formula	symmetry	system	functional	remark	result
β-Ga2O3	C2/m, monoclinic	Se incorporated on the O sublattice, O sublattice position coordinated by 3 Ga atoms, mean separation 1.91 Å, total spin magnetization 1 μB (charge state +3), 0 μB (charge state +2)	r²SCAN	one charge is never the lowest (negative U); the host also self-traps holes; from an extrapolated curve; such barriers missed their lab check, and real ones can be far lower	Marcus capture barrier (hole capture at charge +2) 0.22 eV
a Si dangling bond (backed by two C and one N) with added SH near the interface of nitrided SiO2 on 4H-SiC(11-20)	-	0.7 Å into the 4H-SiC from interface 1	HSE06	one site in one model; its depth differs with its charge	net spin moment (charge state 0) 0.00 μB
Ar-doped (10-12)[1-210] symmetric tilt GB in hcp Ru	-	solute coverage of one atom per 0.69 nm²	r²SCAN	this method missed its lab check	segregation energy from a substitutional site in bulk Ru (negative if bound) (most stable site) -1.56 eV
c-In2O3	-	Mo–O defect pair (Mo_{In}–O_{i}), charge 0, spin 1/2, on the In site with 6 O at a mean 2.19 Å, about C1 symmetry, nucleus: Mo with 7 O at 1.80 to 2.38 Å, part of the defect and with the most spin	DD-PBE0 on HSE06 geometries	transition-metal guests' couplings missed their lab check; the orbital term is left out, and may be large	isotropic ⁹⁵Mo hyperfine coupling a 95.8 MHz; axial ⁹⁵Mo hyperfine coupling b (A∥ = a + 2b) 34.9 MHz